Computed values

According to r2SCAN ΔSCF on r2SCAN+rVV10 geometries, an O atom (bonded to O, and to As of the surface) of intact adsorbed O3 on bare GaAs(110) (coverage 0.74 per nm²) (remark: its lab check passed, but had no case like this; at best metastable, as a reacted form is lower; a bond of the surface opens; less sure, as electrons probably drifted into a level that the hole pulls down) has an O 1s binding energy (referenced to the vacuum level of the adsorbate-free surface, calibrated to one measured line) of 537.08 eV.